DFT results

r²SCAN gives MgZr5Sb3 (P6_3/mcm) a second-order elastic constant C11 of 206 GPa, a second-order elastic constant C12 of 71.9 GPa, a second-order elastic constant C13 of 50.8 GPa, a second-order elastic constant C33 of 234 GPa and a second-order elastic constant C44 of 47.6 GPa.
r²SCAN shifted to the HSE06 gap predicts that AgRhGeS4 (Imma) has a calculated onset energy in excess of the band gap Eg of 0.14 eV, a threshold energy for direct absorption of 10 per micrometer of 2.14 eV, a coefficient of direct absorption for 589 nm light of 9.3 per μm and an ideal PCE at 0.5 μm absorber thickness (direct transitions only) of 26.3 %.
r²SCAN gives Bi2Cu2PuO4S2 (I4/mmm) a minimum Bi–O interatomic distance of 2.29 Å, a minimum Pu–O interatomic distance of 2.37 Å and a minimum Cu–S interatomic distance of 2.38 Å.
r²SCAN predicts that the 119Sn Mössbauer resonance in MoNi9Sn2 (P4/mmm) has a chemical isomer shift of tin relative to SnO2 or CaSnO3 of 1.35 mm/s, a quadrupole splitting ΔEQ of Sn of -0.11 mm/s, a principal component of the electric field gradient at the tin site of 1.29 ×10²¹ V/m² and an EFG asymmetry (Sn) of 0.00.
r²SCAN gives Ni4Sb (Imma) an electronic density of states at the Fermi level N(EF) of 0.94 per eV per atom.
r²SCAN predicts that Y4Rh3In (P4/mmm) has a ρλ figure of merit along the worst transport axis of 12.5 ×10⁻¹⁶ Ω m².
r²SCAN predicts that MnPaTeS2 (P21/m) has a calculated E_gap of 0.3 eV.
r²SCAN+rVV10 predicts that C12H12NaO12Yb (C2221) has a magnetic moment per atom of 0.0 μB/atom.
r²SCAN gives Li9Ge4 (Cmcm) an average net Bader charge per Li atom of 0.85 e and an average net Bader charge per Ge atom of -1.91 e.
r²SCAN predicts that Sc2ZnGa3 (P3m1) has a wavelength of the dip in R(λ) of 420 nm and a reflectivity at the bottom of the spectral dip of 49 %.
r²SCAN predicts that GaGe2Si (I-42d) has a n(Ga 4s) per atom summed over filled states of 1.1, a centre of gravity of the occupied Ga 4s states with respect to the Fermi energy of -6.34 eV, a n(Ga 4p) per atom summed over filled states of 1.9, a centre of gravity of the occupied Ga 4p states with respect to the Fermi energy of -3.23 eV, a n(Ge 4s) per atom summed over filled states of 1.3 and a centre of gravity of the occupied Ge 4s states with respect to the Fermi energy of -8.50 eV.
r²SCAN gives Mg8ZnGa2 (Immm) an unscreened intraband plasma energy of 5.35 eV, a minimum unscreened ħω_p over polarizations of 5.24 eV, an energy of the lowest-lying plasmon of 11.92 eV, a plasmonic quality factor −ε1/ε2 at 633 nm of 0.66, an absorptance averaged over the solar spectrum in the opaque limit of 25 % and a T_lum (film thickness 10 nm) of 10 %.